Simulation summary

Compound	Symmetry	Case	Theory	IP [eV]
monoclinic RhScLa2O6(10-1) surface	P2_1/c	top layer 2 O, then O, from the bulk band edges	DFT-HSE06	5.35